We ran DFT-r2SCAN on an unsupported (010) film with a thickness of 0.67 nm, made of nickel monosilicide (NiSi) [Pnma] (4 atomic layers thick, top surface covered by an ordered chlorine overlayer at 3.5 atoms nm⁻²) and found that its relaxed interlayer spacing d_1,2 (layers numbered from the top) is 1.513 Å, its relaxed interlayer spacing d_2,3 (layers numbered from the top) is 1.665 Å and its relaxed interlayer spacing d_3,4 (layers numbered from the top) is 1.575 Å.
We ran DFT-r2SCAN on a free-standing 0.8 nm thick (100) film of CuAl2 [I4/mcm] (8 atomic layers, both faces Al-terminated and cut 1.09 Å above the next Al layer, with 3.5 Cl atoms/nm² adsorbed in an ordered layer on the top face) and found that its relaxed interlayer spacing d_1,2 (layers numbered from the top) is 0.953 Å, its relaxed interlayer spacing d_2,3 (layers numbered from the top) is 0.829 Å and its relaxed interlayer spacing d_3,4 (layers numbered from the top) is 1.041 Å.